Simulation summary

When an F atom (bonded to Ta; accepting an H bond from O; one of 3 alike) of intact adsorbed TaF5 on HfO2(-111) (monoclinic, hydroxylated, 2.3 terminal OH nm⁻² + 2.3 bridging OH nm⁻²) (θ = 0.76 nm⁻²) is calculated with r²SCAN ΔSCF on r²SCAN+rVV10 geometries (remark: not checked against measurements; partly dissociated, with a bond stretched by over 18%; a bond of the surface opens), the F 1s chemical shift referenced to gas-phase TaF5, mean of 5 F bonded to Ta is -2.99 eV, the initial-state part of the F 1s BE shift, referenced to F bonded to Ta in gaseous TaF5, mean over 5 such atoms is -1.61 eV and the ΔE_FS(F 1s) relative to the mean over 5 F atoms bonded to Ta in gaseous TaF5 is -1.38 eV.

When an F atom (bonded to C; one of 2 alike) of intact adsorbed CF2 on bare (0001) surface of α-Al2O3 (θ = 0.73 nm⁻²) is calculated with PBEsol ΔSCF on r²SCAN+rVV10 geometries (remark: not checked against measurements; at best metastable, as a reacted form is lower; less sure, as electrons probably drifted into a level that the hole pulls down), the F 1s binding energy shift relative to F bonded to C in gas-phase CF2 is -1.99 eV.

When an F atom (bonded to 2 Zn of the surface) of reacted F2 (split into 2 × F (on Zn)) on ZnO(10-10) (wurtzite), fluorinated, 11.9 F per square nanometre (θ = 0.75 nm⁻²) is calculated with HSE06 ΔSCF on r²SCAN+rVV10 geometries (remark: not checked against measurements; the surface is metastable, as it has a lower form; other products may be lower), the F 1s core-level shift (CLS) from F bonded to F in the free F2 molecule is -5.25 eV.

We ran PBEsol ΔSCF on r²SCAN+rVV10 geometries on an F atom (bonded to 2 Ru of the surface) of the adsorbed product of the step WF6 → WF5* + F* on Ru(0001)-(2×2) with 0.25 ML of O in hcp sites (θ = 0.99 nm⁻²) (remark: not checked against measurements; the product may have lower forms) and found that its F 1s BE shift (after adding the work function of the surface without adsorbates, reference: F attached to W in WF6 vapor) is -5.08 eV.